tetragonal NiSiBr₆ in P4/mmm
functional: rev-vdW-DF2
remark: doubtful
net magnetic moment μ: 0.04 μ_B/atom

tetragonal Pb₂HfSnO₆ in P4/mmm, at 5 GPa
functional: hybrid DFT (HSE06)
calculated direct gap E_g,dir: 3.632 eV

ordered Hf₀.₅Zr₀.₅Se₂, 2D sheet, +3% in-plane biaxial strain
functional: DFT (LDA)
strain energy per atom: 17.41 meV per atom
average in-plane stress (tensile positive): 2.308 N/m

orthorhombic NaNiO₂ in Cmcm, spin-restricted
functional: DFT-PBEsol
energy with respect to the ferromagnetically initialized state: 131.7 meV per Ni atom

monoclinic ordered GaP₀.₅As₀.₅ in Cm, -3% (100) biaxial strain
functional: DFT (r2SCAN)
d_max from P to its first coordination shell: 2.356 angstrom
out-of-plane strain ε_⊥ for the (100) orientation: 1.788 %

orthorhombic AsTaO₄ in Pnna
functional: HSE06@PBE
calculated direct gap E_g,dir: 4.391 eV

orthorhombic ordered Zr₀.₂₅Ti₀.₇₅Si₂ in Amm2
functional: DFT-PBE
calculated energy band gap: 0.00 eV

VPBr, 2D sheet
functional: DFT-PBEsol
near-Fermi-level density of states (DOS, window half-width ≈ 0.2 eV): 0.910 states/eV per atom
spin polarisation in the vicinity of the Fermi level: -21.78 %
largest atomic spin magnetic moment: 0.198 μB

ZnTiCl6 in R-3
functional: PBEsol0
calculated direct gap E_g,dir: 3.860 eV

ZrHfO4 in P-4m2
functional: WC
E_f: -3.65 eV per atom

trigonal ordered W₀.₅Mo₀.₅SeTe in P3m1, +1.5% strain applied along the [11-20] axis
functional: rev-vdW-DF2
remark: doubtful
CBM effective mass: 0.57 mₑ

CdZnSe2 in P3m1, at 6 GPa
functional: DFT-PBE
volume per atom: 24.0 Å³ per atom

orthorhombic Co₃Ni₂Cu₃Al₈ in Pmm2, at 5 GPa
functional: DFT-PBEsol
volume per atom: 11.6 Å³ per atom

ZrTe2O8 in P-3m1
functional: PBE0@PBE
calculated direct gap E_g,dir: 5.222 eV

HfO2 in P42/nmc, +0.8% uniaxial strain along [100]
functional: DFT (r2SCAN)
lattice constant c: 5.199 angstrom
mass density: 10.48 g/cm³
mean nearest-neighbor separation: 2.059 angstrom
d_min(O–first shell): 2.055 angstrom
d_max from O to its first coordination shell: 2.067 angstrom
average lateral strain: -0.272 %
observed: unstrained HfO2 (tetragonal, P42/nmc): density = 10 g/cm³

rhombohedral ordered CdS₀.₄Se₀.₂Te₀.₄ in R3m
functional: DFT-PBEsol
min. optical phonon freq. at Γ (imag. as negative): 20.50 cm⁻¹

K2NiF4-type Ba₂SnO₄
functional: GW (G₀W₀@PBE)
calculated energy band gap: 4.31 eV

monoclinic ordered W₀.₅Mo₀.₅S₀.₅Se₁.₅ in Cm
functional: DFT (LDA)
hole effective mass (harmonic mean over directions): 0.879 mₑ

tetragonal Sr₂SnTiO₆ in P4mm, using the Ba₂SnTiO₆ cell parameters
functional: DFT-PBE
static dielectric constant: 52.1

In₆Se₅S, 2D sheet
functional: revPBE
remark: doubtful
electron affinity χ: 4.52 eV

tetragonal ordered Mg₀.₅Zn₀.₅O in P4/mmm, -1.6% strain applied along the [110] axis
functional: DFT-PBE
remark: without LO-TO splitting
ω_max(Γ): 476 cm⁻¹

hexagonal Ru₄HgPb in P-6m2
functional: DFT-PBEsol
calculated energy band gap: 0.00 eV

Ca3TiCAs2 in P-6m2, at 2 GPa
functional: DFT-PBE
remark: not the ground state
net magnetic moment μ: 0.17 μ_B/atom

hexagonal Mo₅Si₃
functional: DFT-PBE
near-Fermi-level density of states (DOS, window half-width ≈ 0.4 eV): 0.831 states/eV per atom

trigonal ordered Hg₀.₅Cd₀.₅S₀.₇₅Se₀.₂₅ in P3m1
functional: DFT (LDA)
C44: 13.95 GPa
ν_VRH: 0.379
speed of sound (longitudinal, polycrystalline): 3.581 km/s
transverse sound velocity v_t of the polycrystalline aggregate: 1.580 km/s
Θ_D (elastic): 180.7 K

monoclinic KCuO in C2/c, at 2.5 GPa
functional: hybrid DFT (HSE06)
calculated direct gap E_g,dir: 3.109 eV

tetragonal PtCoB₂ in I-4m2
functional: DFT (r2SCAN)
near-Fermi-level density of states (DOS, window half-width ≈ 0.2 eV): 0.263 states/eV per atom

rhombohedral SrAg₂ZrSn₂ in R3m, -1.6% (0001) biaxial strain
functional: AM05
near-Fermi-level density of states (DOS, window half-width ≈ 0.2 eV): 0.205 states/eV per atom
strain energy per atom: 5.220 meV per atom
⟨σ_∥⟩ (tension positive): -2.072 GPa

hexagonal Ti₂GaP₃ in P-6m2
functional: PET-OMat-S (machine-learned potential)
remark: without LO-TO splitting
ω_max(Γ): 343 cm⁻¹

In4NSb3 in Cm
functional: DFT-PBEsol
near-Fermi-level density of states (DOS, window half-width ≈ 0.2 eV): 0.205 states/eV per atom

rhombohedral Lu₂S₃ in R-3c, uniaxial [11-20] strain of +2%, laterally clamped
functional: DFT-PBEsol
remark: doubtful
CBM effective mass: 0.88 mₑ

cubic CaPb₃ in Pm-3m
functional: vdW-DF-cx
remark: without LO-TO splitting
ω_max(Γ): 154 cm⁻¹